Calculated properties

Calculations on Ni3InSnS2 [R-3m] with DFT (r2SCAN) yield a calculated electronic band gap of 0.00 eV.
Calculations on In2PdHg2Cl8 [C2/m] with DD-r2SCANH yield a calculated electronic band gap of 2.83 eV.
With rev-vdW-DF2, we obtain for H2MgF4 [C2/m] a calculated electronic band gap of 6.45 eV.
Calculations on Ga5InP2As4 [Pm] (+2.4% (001) biaxial strain) with hybrid DFT (HSE06) yield a calculated electronic band gap of 0.99 eV.